First-principles data

formula & space group & system & functional & result \\
\hline
NaRhS2 & R-3m & interstitial H & the study of a defect (r2SCAN, against HSE06's band edges) & defect's formation energy in mid-gap, under the growth that favours it 1.65 eV; formation energy of interstitial H⁺ at the valence-band top, from H2 gas 0.61 eV \\
Sc$_{2}$Al$_{2}$Si$_{11}$C$_{11}$O$_{6}$ & P3m1 & - & DD-r2SCANH & excess of the least direct gap over the band gap by DD-r2SCANH 0.39 eV \\
TbB$_{2}$C$_{2}$ & P4/mbm & - & DFT (r2SCAN) & bulk modulus 189 GPa \\
MoPt3 & C2/m & - & DFT (r2SCAN) & shear modulus 122 GPa; Young's modulus 319 GPa \\
AgAlHfSe$_{4}$ (110) surface & P4$_{1}$22 & - & DFT (r2SCAN) & surface energy 0.40 J/m² \\
Hf$_{2}$TaC$_{3}$ (110) surface & I4/mmm & - & DFT (r2SCAN) & surface energy 1.72 J/m² \\
NiCd$_{4}$ (211) surface & Im$\bar{3}$m & spin polarization neglected & DFT (r2SCAN) & surface energy 0.96 J/m² \\
Ag2HgSnTe4 & P-42m & - & r2SCAN+rVV10 & magnetic moment 0.00 μB per atom \\
NaHg$_{2}$AlO$_{4}$ & P4$_{2}$/mcm & - & hybrid DFT (HSE06) & computed least direct gap 3.59 eV \\
Sc$_{5}$Ru$_{4}$Ga & Cmmm & - & DFT (r2SCAN) & shear modulus 64 GPa; Young's modulus 167 GPa \\
ScPt2Zn & Fm-3m & (331) surface & DFT (r2SCAN) & surface energy 1.44 J/m² \\
NiPtSi2 & P21/m & (11-1) surface, no spin & DFT (r2SCAN) & work function 4.90 eV \\